r²SCAN+rVV10 predicts that the reaction Cl* + PH2(tBu) → PH(tBu)* + HCl (PH2(tBu) = (tert-butyl)phosphine) on Cl-passivated Si(100)-2×1 with each dimer atom bonded to one Cl (A = 1.18 nm² per cell) (remark: the saddle may be that of another motion) has a d_TS(H–Cl) of the bond formed in the reaction of 1.38 angstrom, a d_TS(P–Si) of the bond formed in the reaction of 2.26 angstrom, a Cl–Si separation at the saddle point for the bond that breaks of 4.56 angstrom, a H–P separation at the saddle point for the bond that breaks of 1.89 angstrom, a lower limit on the imaginary-mode wavenumber at the TS of 46 cm-1 and a zero-point energy of the transition state less that of the separated reactants of 0.00 eV.